Crystal & Symmetry & System & Functional & Remark & Result \\
\hline
ZrTiGe2 & P-6m2, #187 & - & PBEsol & - & electronic density of states near the Fermi level (within about 0.2 eV) 0.229 states/eV per atom; average Fermi velocity 3.729 10⁵ m/s \\
Zn2TeSe & P-4m2, #115 & - & r2SCANh & doubtful: it includes the strain energy of another functional's geometry & alloy formation enthalpy from the F-43m parent compounds ZnTe and ZnSe 25.34 meV per atom \\
Ge2HfSiN4O2 & P1, #1 & - & MACE-MPA-0+D3(BJ) (machine-learned potential) & doubtful: the cell and its end members may not have kept one structure & alloy formation enthalpy from the Cm parent compounds GeSiN2O and GeHfN2O 41.71 meV per atom \\
Ni2SiGe & Pmc21 & - & MACE-MPA-0 (machine-learned potential) & - & incompressibility 148 GPa \\
2H-WSe2 & P6_3/mmc, #194 & neutral selenium antisite on the tungsten site (Se_W), supercell size: 24 atoms & PBE+D3(BJ) & - & mean radial shift ⟨Δr⟩ of the defect's first neighbours (negative if inward) 0.077 Å; maximum host-atom displacement 0.151 Å \\
Sn3PbSe4 & Pm-3m, #221 & neutral selenium antisite on the lead site (Se_Pb), supercell size: 32 atoms, reference: pure elements & r2SCAN & doubtful & formation energy 3.04 eV \\
K2PtC2 & - & film, in (11-20) orientation,, around 10 Å in thickness, indices relative to the ordered structure's axes, outermost K exchanged for Na & TPSS & - & E_vac − E_CBM 2.77 eV \\
GaAlSb2 & P3m1, #156 & neutral antimony antisite on the gallium site (Sb_Ga) (site 3 of 3), supercell size: 36 atoms & RPBE & - & largest single-site spin moment (m_max) 0.001 μB \\
Fe & Fm-3m & - & PBEsol & doubtful & electronic density of states near the Fermi level (within about 0.2 eV) 1.626 states/eV per atom; average Fermi velocity 3.750 10⁵ m/s \\
Si2CGe(010) surface & Cm, #8 & t_film = 6.8 Å & PBEsol & - & ionization potential 5.02 eV \\
TiPBr & P3m1, #156 & two-dimensional crystal, layer number N = 1 & PET-OMat-S+D3(BJ) (machine-learned potential) & - & cleaving energy 0.47 J/m2 \\
MoTiS3Te & P3m1, #156 & antimony-for-sulfur substitution (Sb_S) (site 1 of 3), with 16.7% antimony & PBEsol & doubtful & electronic density of states near the Fermi level (within about 0.4 eV) 0.655 states/eV per atom; spin polarisation near the Fermi level 2.62 % \\
MoReS2Se2 & Cm, #8 & two-dimensional crystal, layer number N = 1 & optB88-vdW & doubtful: it includes the strain energy of another functional's geometry & formation energy from the elements -0.47 eV per atom \\
MgZn2S2Se & I-4m2 & - & PET-OMat-S (machine-learned potential) & without LO-TO splitting & top zone-centre optical mode 350 1/cm \\
CdBeSeTe(11-20) surface & P3m1, #156 & t_film = 8.3 Å & PBE0@PBE & - & E_vac − E_CBM 3.24 eV \\
Cs2HgGeCl6 & Amm2 & neutral Cs vacancy, 30-atom cell, from the pure elements & PBEsol & - & formation energy 4.06 eV \\